Simulation summary

WMo<sub>2</sub>S<sub>4</sub>Se<sub>2</sub> (Cm, no. 8), under uniaxial strain of +0.75% in the [010] direction
functional: PBE+D3(BJ)
longest distance from Mo to its first shell of neighbours: 2.536 Å
mean transverse strain: -0.164 %

ordered W<sub>0.25</sub>Mo<sub>0.75</sub>N (Imm2, no. 44), under uniaxial strain of -1.2% in the [001] direction
functional: DFT (LDA)
longest distance from Mo to its first shell of neighbours: 2.184 Å
mean transverse strain: 0.286 %

ordered MoSe<sub>0.5</sub>Te<sub>1.5</sub> (Pm, no. 6), biaxially strained by -1% in the (001) plane
functional: r2SCAN+D3(BJ)
longest distance from Mo to its first shell of neighbours: 2.856 Å
strain normal to the (001) plane: 1.353 %

MoFe<sub>2</sub>B<sub>4</sub> (Immm, no. 71)
functional: DFT-PBEsol
longest distance from Mo to its first shell of neighbours: 2.451 Å